HSE06 on r²SCAN+rVV10 geometries run on wurtzite AlN with Zn on 4.17% of the cation sites and Hf on 4.17% of the cation sites, stress-free, one quasi-random Al44Zn2Hf2N48 cell, lowest unconstrained path found for polarization reversal in 48 formula units (remark: not checked against measurements) finished: switching barrier = 81.5 meV per formula unit
r²SCAN+rVV10 run on a shorted capacitor of polar (Pca21) Hf0.5Zr0.5O2 (001) between W(110) electrodes, 8 cation planes thick, ordered alloy, bcc W strained to fit the film, abrupt single-domain model, polarization counted from cubic fluorite, with 1 O added for each outermost cation at its top interface, polarized away from the top interface, at the interface that the polarization points toward (remark: not checked against measurements) finished: areal density of contacts from the film's Hf to the electrode's W = 15.1 per nm², shortest length of contacts from the film's Hf to the electrode's W = 2.85 Å, mean length of contacts from the film's Hf to the electrode's W = 3.31 Å
DFT-LDA run on 4-layer-thick WS2 sheet with an AbA-BcB-CaC-AbA stacking arrangement, site letters run upward, cations lowercase and anions uppercase, doped between two symmetric gate electrodes, Fermi statistics at 300 K, nuclei fixed (remark: not checked against measurements) finished: share of the carriers on layer 3 from the bottom with 1×10¹³ holes per cm² = 0.47, share of the carriers on layer 4 from the bottom with 1×10¹³ holes per cm² = 0.21, share of the carriers on layer 1 from the bottom with 0.3×10¹³ holes per cm² = 0.04, share of the carriers on layer 2 from the bottom with 0.3×10¹³ holes per cm² = 0.26, share of the carriers on layer 3 from the bottom with 0.3×10¹³ holes per cm² = 0.49, share of the carriers on layer 4 from the bottom with 0.3×10¹³ holes per cm² = 0.21
TASK on r²SCAN geometries run on SiGe:Ga (F-43m, [Ga] = 1.5×10²¹ cm⁻³, 6.25% of the Ge sublattice), non-SOC calculation, ordered alloy host at its undoped r2SCAN lattice constants, periodic neutral impurity array (remark: the same calculation in HSE06 missed its lab check) finished: calculated change in the band gap on doping (between the host-like band edges) = -0.086 eV
RPBE//rev-vdW-DF2 run on SiH4 adsorbed on Ni/Si-terminated NiSi(111) precovered with 1.3 (Cp) per nm², 1.54 nm² cell (remark: the same calculation in rev-vdW-DF2 missed its lab check on clean surfaces; an adsorbed state may be short-lived) finished: adsorption energy (negative if bound) = 0.12 eV
optB88-vdW//r²SCAN+rVV10 run on hydroxylated monoclinic ZrO2(-111) facet bearing 4.5 bridging OH groups per square nanometer, MoCl5 adsorbed, lateral cell area: 1.33 nm² (remark: not checked against measurements; includes a rearrangement of the surface) finished: molecular adsorption energy (negative if bound) = -3.00 eV
HSE06 on r²SCAN+rVV10 geometries run on ZrO2:Si (Pca2₁, Si on 6.25% of cation sites), (111) epitaxial film, biaxial strain of 0%, alloy modelled by one Zr30Si2O64 SQS, spatially uniform switching by oxygen transit through the metal planes, via Pbcm (remark: not checked against measurements) finished: switching barrier = 202.0 meV per formula unit
RPBE + dilute-defect thermodynamics with r²SCAN vibrations run on Al3V [I4/mmm], V vacancy, D022 structure (remark: the same calculation in r2SCAN missed its lab check on diffusion in compounds) finished: log10 of the equilibrium concentration per lattice site at 400 °C (stoichiometric crystal) = -8.2, log10 of the equilibrium concentration per lattice site at 400 °C (0.2 at.% excess Al) = -2.6, log10 of the equilibrium concentration per lattice site at 400 °C (0.2 at.% excess V) = -12.5
RPBE ΔSCF on r²SCAN+rVV10 geometries run on Ir(111), with a quarter layer of O in fcc hollows (2×2), F atom (bonded to Ir of the surface; one of 2 alike) of reacted XeF2 (split into Xe (on Ir) and 2 × F (on Ir)), coverage 0.98 per nm² (remark: its lab check passed, but had no case like this; other products may be lower) finished: core-level F 1s binding energy (from the Fermi level, calibrated to one measured line) = 681.96 eV
r²SCAN+rVV10 run on EtSH adsorbed on amorphous HfO2 with 6.7 OH per nm², non-dissociative adsorption, θ = 0.84 nm⁻² (remark: not checked against measurements; one small patch, and a learned potential made the glass) finished: adsorption energy (negative if bound) = -0.96 eV
r²SCAN+rVV10 run on wurtzite-structure AlN with 16.7% of its cation sites occupied by Lu, film orientation (0001), 0% biaxial strain, Al40Lu8N48 simulation cell, one quasi-random structure finished: effective coordination number of Al = 4.0, mean bond length of Al = 1.904 Å, effective coordination number of Lu = 4.0, mean bond length of Lu = 2.150 Å, effective coordination number of N = 3.8, mean bond length of N = 1.922 Å
B2GP-PLYP-D3(BJ)//ωB97X-D3(BJ) run on gas-phase DI process e⁻ + IrH(PF3)2 → 2e⁻ + IrH(PF3)⁺ + PF3 (remark: not checked against measurements) finished: thermochemical threshold energy at 0 K = 10.16 eV
HSE06 hybrid DFT run on N substituting for Te beside an empty Te site in the other Te sublayer of an unsupported 2H-MoTe2 monolayer (remark: not checked against measurements) finished: binding energy (positive if they attract) (between neutral defects) = 1.48 eV
rev-vdW-DF2 run on CH3* + O* -> CH2* + OH* on Pt (111) finished: C-H distance in the transition state (breaking bond) = 1.36 Å, H-O distance in the transition state (forming bond) = 1.22 Å, magnitude of the transition state's imaginary frequency (rigid slab) = 1330 cm-1, net Bader charge on the adsorbate in the transition state = -0.51 e, zero-point correction to the forward barrier = -0.16 eV
r²SCAN+rVV10 run on one O atom on defective freestanding ML h-BN (single V_B) (remark: a lower path may be missing; only between two bound sites, not for getting free; leaving the opening costs more) finished: zero-point correction to the barrier to pass through the sheet from where it lands = -0.01 eV
r²SCAN-D4/SMD//B3LYP-D4 run on wet-etch step in which H3PO4 in water breaks the Si-O bond of the SiO2 cluster model SiF3-OSi(OH)2F, 3 additional explicit H₂O, etchant at 1 mol L⁻¹, associative reaction path (remark: this method missed its lab check) finished: Gibbs energy barrier at 25 °C (largest rise from the reactants or any minimum reached first) = 37.8 kJ/mol, log10 of the Eyring rate per bond in s⁻¹ (25 °C, 1 mol/L of etchant) = 6.2